Simulation summary

compound & case & method & remark & trap energy above the monoclinic HfO$_2$ valence band, +1/-1 transition [eV] \\
\hline
H-decorated V_O near the interface between the (001) face of monoclinic HfO$_2$ and amorphous SiO$_2$ & at a depth of 0.7 Å in monoclinic HfO$_2$ from interface 1 & HISS & one site in one model; includes a wider rearrangement of the stack; its rebonding leaves an atom further out short of a bond; the same calculation in HSE06 missed its lab check & 5.50 \\